Computed values

Calculations on La4Ni2GaGe4 (No. 12) with r²SCAN yield a reflectance (450 nm) of 48 %, a reflectance (550 nm) of 50 %, a reflectance (633 nm) of 52 % and a reflectance (650 nm) of 52 %.
With r²SCAN, we obtain for Sr2LaSi6 (No. 191) a reflectance (450 nm) of 37 %, a reflectance (550 nm) of 57 %, a reflectance (633 nm) of 66 % and a reflectance (650 nm) of 68 %.
Calculations on V3Rh (Immm) with r²SCAN yield a reflectance (450 nm) of 56 %, a reflectance (550 nm) of 61 %, a reflectance (633 nm) of 67 % and a reflectance (650 nm) of 67 %.
Calculations on Ag3Zn4 (P63/m) with r²SCAN yield a reflectance (450 nm) of 60 %, a reflectance (550 nm) of 65 %, a reflectance (633 nm) of 83 % and a reflectance (650 nm) of 84 %.
With r²SCAN, we obtain for Zr6RhBi (No. 200) a reflectance (450 nm) of 57 %, a reflectance (550 nm) of 65 %, a reflectance (633 nm) of 71 % and a reflectance (650 nm) of 70 %.
Calculations on Ce2Rh6H (No. 225) with r²SCAN yield a reflectance (450 nm) of 53 %, a reflectance (550 nm) of 44 %, a reflectance (633 nm) of 64 % and a reflectance (650 nm) of 65 %.
Calculations on LaNi3GaB (No. 191) with r²SCAN yield a reflectance (450 nm) of 48 %, a reflectance (550 nm) of 48 %, a reflectance (633 nm) of 45 % and a reflectance (650 nm) of 45 %.
Calculations on NiRhCuIn (F-43m) with r²SCAN yield a reflectance (450 nm) of 50 %, a reflectance (550 nm) of 57 %, a reflectance (633 nm) of 57 % and a reflectance (650 nm) of 57 %.
With r²SCAN, we obtain for Nb2MoRh9 (No. 123) a reflectance (450 nm) of 70 %, a reflectance (550 nm) of 68 %, a reflectance (633 nm) of 67 % and a reflectance (650 nm) of 66 %.
Calculations on HfTe (No. 62) with r²SCAN yield a reflectance (450 nm) of 41 %, a reflectance (550 nm) of 43 %, a reflectance (633 nm) of 43 % and a reflectance (650 nm) of 44 %.
With r²SCAN, we obtain for YPd2Ga2 (No. 139) a reflectance (450 nm) of 34 %, a reflectance (550 nm) of 61 %, a reflectance (633 nm) of 69 % and a reflectance (650 nm) of 71 %.
With r²SCAN, we obtain for SrZn4Ga3 (No. 123) a reflectance (450 nm) of 53 %, a reflectance (550 nm) of 52 %, a reflectance (633 nm) of 54 % and a reflectance (650 nm) of 55 %.
Calculations on SrAu6Zn6 (Immm) with r²SCAN yield a reflectance (450 nm) of 73 %, a reflectance (550 nm) of 71 %, a reflectance (633 nm) of 76 % and a reflectance (650 nm) of 77 %.
With r²SCAN, we obtain for Ir2Zn3Al8 (No. 65) a reflectance (450 nm) of 55 %, a reflectance (550 nm) of 49 %, a reflectance (633 nm) of 48 % and a reflectance (650 nm) of 50 %.
Calculations on Ti2W3As4 (No. 8) with r²SCAN yield a reflectance (450 nm) of 47 %, a reflectance (550 nm) of 48 %, a reflectance (633 nm) of 51 % and a reflectance (650 nm) of 51 %.
Calculations on SrPdAuGe2 (No. 119) with r²SCAN yield a reflectance (450 nm) of 44 %, a reflectance (550 nm) of 45 %, a reflectance (633 nm) of 47 % and a reflectance (650 nm) of 48 %.